DFT results

At the DFT (r2SCAN) level, a neutral N interstitial in Ti3Ta3C4Si2 in P-3m1 (48-atom cell) shows a maximum host-atom displacement of 0.111 Å. At the DFT (r2SCAN) level, neutral interstitial Ca in Ca2Ru2O7 in Imma, no. 74 (44-atom simulation cell) (remark: doubtful) shows a maximum host-atom displacement of 0.494 Å. According to DFT (r2SCAN), a neutral interstitial H atom in Y2Pt5Cu5 in Pmmm, no. 47 (24-atom simulation cell) has a maximum host-atom displacement of 0.145 Å. At the DFT (r2SCAN) level, a neutral interstitial B atom in MgCu9In2 in C2/m, no. 12 (36-atom simulation cell) shows a maximum host-atom displacement of 0.534 Å. According to DFT (r2SCAN), neutral antisite In on the La sublattice in La6In2C in Fm-3m, no. 225 (36-atom simulation cell) has a maximum host-atom displacement of 0.290 Å. At the DFT (r2SCAN) level, a neutral Al interstitial in InAlSb2 in Pm (48-atom cell) shows a maximum host-atom displacement of 0.272 Å. According to DFT (r2SCAN), neutral interstitial In in In3Ga4As7 in R3, no. 146 (28-atom simulation cell) has a maximum host-atom displacement of 2.513 Å. At the DFT (r2SCAN) level, a neutral S interstitial in CuPS in Pnma (24-atom cell) shows a maximum host-atom displacement of 1.013 Å.